First-principles data

Ti3Si4C7 in R3m, Al substituting for Si (site 4 of 4), 25% Al | HSE06 | theoretical energy gap between occupied and unoccupied states 0.000 eV
LiInI<sub>4</sub>O<sub>12</sub> in P-1, 2D sheet, 2-layer | HSE06+D3 | cleavage energy 0.47 J/m²
Sr<sub>2</sub>GeO<sub>4</sub> in Fddd | PBEsol | enthalpy of formation -2.59 eV/atom
Co<sub>5</sub>CuAl<sub>6</sub> in Cmmm, (010) facet, t<sub>film</sub> = 6.1 Å | PBEsol | largest atomic spin magnetic moment 0.000 μB
Fe4PtNi3 in R3m, (11-20) surface, 6.4 Å film | r²SCAN (remark: doubtful: the cells may differ in a second way, such as a distortion that only some of them made, so their differences needn't come from the stated change) | magnetization M 1.85 μ_B/atom
HfZr<sub>5</sub>N<sub>5</sub> in C2/m, (100) facet, t<sub>film</sub> = 4.8 Å | PET-OMat-S (machine-learned potential) | surface energy per unit area 2.67 J/m²
La<sub>4</sub>Ce<sub>2</sub>CoSn<sub>2</sub> in Amm2 | AM05+SOC (remark: doubtful: it includes the strain energy of another functional's geometry) | mixing energy relative to La<sub>6</sub>CoSn<sub>2</sub> and Ce<sub>6</sub>CoSn<sub>2</sub> in the P-62m structure 58.77 meV atom⁻¹
Ag<sub>3</sub>AsO<sub>4</sub> in P-43n, Na<sub>As</sub> center, 1-in-4 replacement | MACE-MPA-0 (machine-learned potential) | substitution energy 4.06 eV
Ra<sub>2</sub>Sn in Fm-3m, neutral v<sub>Sn</sub> center, calculated in a cell of 24 atoms | r²SCAN | average outward displacement of the defect's nearest neighbors 0.117 Å | max. displacement of host atoms 0.117 Å
Cs<sub>3</sub>As<sub>2</sub>Cl<sub>9</sub> in P-3m1, Ba<sub>Cs</sub> center (site 2 of 2), 1-in-6 replacement | r²SCAN | theoretical energy gap between occupied and unoccupied states 0.999 eV
TiAl3 in I4/mmm, Sc substituting for Al (site 2 of 5), 4.17% Sc | HISS | electronic density of states near the Fermi level (within about 0.4 eV) 0.335 states/eV per atom
CsIBr<sub>2</sub> in R-3m, (11-20) facet, t<sub>film</sub> = 12.8 Å | vdW-DF3-opt1 | electron affinity χ 4.26 eV
CdHg<sub>2</sub>ZnTe<sub>4</sub> in P-42m, Ga<sub>Zn</sub> center, 1-in-4 replacement | SOGGA11 (remark: doubtful) | substitution energy 0.87 eV
Nb<sub>3</sub>WV<sub>2</sub>C<sub>6</sub> in Pm, neutral Va<sub>Nb</sub> center (site 1 of 3), relative to the pure elements, supercell of 24 atoms | r2SCAN+SOC (remark: doubtful: it includes the strain energy of another functional's geometry) | defect formation enthalpy ΔH<sub>f</sub> 4.28 eV
Sn2SiGe3 in I-4m2 | LDA | electronic density of states near the Fermi level (within about 0.2 eV) 0.045 states/eV per atom
La5Ga2 in C2/c, (001) surface, 8.7 Å film | PBEsol (remark: doubtful: the cells may differ in a second way, such as a distortion that only some of them made, so their differences needn't come from the stated change) | surface energy per unit area 0.88 J/m²
Au<sub>4</sub>ZnGe in Fddd, (010) facet, t<sub>film</sub> = 4.5 Å | PBEsol | surface energy per unit area 0.97 J/m²
ordered Mg<sub>0.2</sub>Cd<sub>0.8</sub>O in I4/mmm, (110) facet, t<sub>film</sub> = 4.6 Å | r2SCAN+D4 | ionization energy 4.75 eV
CaPdP in Amm2 | SOGGA | electronic density of states near the Fermi level (within about 0.4 eV) 0.437 states/eV per atom
VWRu<sub>6</sub> in P-6m2, neutral Va<sub>Ru</sub> center (site 1 of 2), relative to the pure elements, supercell of 24 atoms | PBEsol | defect formation enthalpy ΔH<sub>f</sub> 2.63 eV
SrCaMgAsSb in Cmc2<sub>1</sub>, (100) facet, t<sub>film</sub> = 9.0 Å | HLE16 | theoretical band gap E<sub>g</sub> 1.29 eV
CdZnSSe in Pm, neutral Cd vacancy (site 1 of 4), 32-atom cell | r²SCAN | average outward displacement of the defect's nearest neighbors -0.163 Å | max. displacement of host atoms 0.216 Å
Cs<sub>2</sub>PdTe<sub>2</sub> in Immm, (100) facet, t<sub>film</sub> = 4.1 Å | HISS (remark: doubtful: it includes the strain energy of another functional's geometry) | surface energy per unit area 0.39 J/m²
Cr3WMo2C6 in P3m1, neutral Mo vacancy (site 1 of 2), 48-atom cell | PBEsol | electronic density of states near the Fermi level (within about 0.4 eV) 0.328 states/eV per atom